DFT results

Al4N3P (space group #215), +1.5% biaxial strain in the (001) plane by DFT-PBEsol → lowest zone-centre optic mode frequency (negative when imaginary) 231.5 cm-1, Tr(κL)/3 at 300 K 56.54 W/(m K), κph(300 K) perpendicular to the c axis 57.40 W/(m K), c-axis phonon thermal conductivity κph at T = 300 K 54.82 W/(m K), directionally averaged lattice thermal conductivity at 300 K without isotope scattering 56.55 W/(m K)
HfZr2Au (space group P4/mmm) by DFT (r2SCAN) → enthalpy of formation -0.34 eV per atom
gamma''-NbNi3 (space group #139), +0.5% uniaxial strain along [110] by r2SCAN+SOC → density of electronic states g(E) within roughly 0.2 eV on either side of the Fermi level 0.399 states/eV per atom, avg. Fermi velocity vF 4.176 10⁵ m/s, strain-induced change in total energy 0.256 meV per atom, σ (uniaxial, tension positive) 1.340 GPa
CsCaN3O6 (space group #146) by MACE-MPA-0 (machine-learned potential) → enthalpy of formation -1.21 eV per atom